Simulation summary

transition-state theory on HSE06-D3(BJ)//r2SCAN+rVV10 predicts that the reaction O-H* + HfCp(OMe)3 → O-Hf(OMe)3* + CpH (HfCp(OMe)3 = (cyclopentadienyl)trimethoxohafnium) at a full inhibitor layer of aniline (bound by aniline + OH* → C6H6N* + H2O; 4.2 per nm²), less one molecule per cell, on amorphous HfO₂ surface with an OH density of 6.7 nm⁻² (in-plane cell area 1.19 nm², pressure of the gas 10 Pa) (remark: not checked against measurements; a higher saddle may lie on the way; one patch of a glass that a learned potential made; the top may be a constrained point on the way into the layer; with estimated vibrations) has a log10 of the rate constant of the reaction from the adsorbed state in s⁻¹ (250 °C) of -3.3.
transition-state theory on ωB97M-V//r2SCAN+rVV10 gives the reaction Ru(tmm)(CO)3 → Ru(tmm)(CO)2* + CO (Ru(tmm)(CO)3 = tricarbonyl(trimethylenemethane)ruthenium) at a full inhibitor layer of 1,3-diisopropylimidazol-2-ylidene (bound by IiPr + H* → C9H17N2*; 0.7 per nm²) on methylated amorphous SiO2 (a model of SiOCH), with 2.8 Si-CH3 and 1.4 OH per nm² (1.45 nm² cell, gas at 10 Pa) (remark: not checked against measurements; from a constrained structure, not a true saddle; one patch of a glass that a learned potential made; the slab may have a lower form; with estimated vibrations) a log10 of the rate constant of the reaction from the adsorbed state in s⁻¹ (250 °C) of -11.7.